Simulation summary

r²SCAN+rVV10 and r²SCAN run on Na2HPO3·5H2O in Pmn21 finished: elastic constant (C11) = 55.3 GPa, elastic constant (C12) = 26.2 GPa, elastic constant (C13) = 18.8 GPa, elastic constant (C22) = 63.8 GPa, elastic constant (C23) = 27.8 GPa, elastic constant (C33) = 42.0 GPa
r²SCAN+rVV10 and r²SCAN run on In2(BF4)F in Cm finished: elastic constant (C44) = 9.5 GPa, elastic constant (C55) = 8.3 GPa, elastic constant (C66) = 9.5 GPa, elastic constant (C15) = 0.4 GPa, elastic constant (C25) = -1.3 GPa, elastic constant (C35) = 6.7 GPa